The band of the Si-O stretch of OH bonded to Ga and Si (one mode per cell) at the reacting site after the step O-H* + GaMe3 → O-GaMe2* + CH4 on α-cristobalite SiO₂(101) with a single-silanol density of 4.9 nm⁻² (1.6 nm² cell) was studied in rev-vdW-DF2 (remark: such values missed their lab check in r2SCAN+rVV10; the product may have lower forms), where its harmonic wavenumber equals 833 cm-1.